DFT results

Task: estimate the PBEsol ΔSCF on r2SCAN+rVV10 geometries result for a surface Al atom (bonded to 4 O; 3.4 Å below the adsorbate-free surface's top heavy atom) beside intact adsorbed MoF6 on am-Al2O3 with a surface OH concentration of 7.2 per nm² (coverage 0.90 × 10¹⁴ cm⁻²) (remark: its lab check passed, but had no case like this; one small patch, and a learned potential made the glass; the surface is metastable, as it has a lower form; includes a rearrangement of the slab; its calibration, in a metal, may not carry over; at best metastable, as a reacted form is lower; a bond of the surface opens).
Answer: binding energy Eb of the aluminum 2p3/2 level with respect to the vacuum level of the surface without adsorbates (calibrated to one measured line) 79.68 eV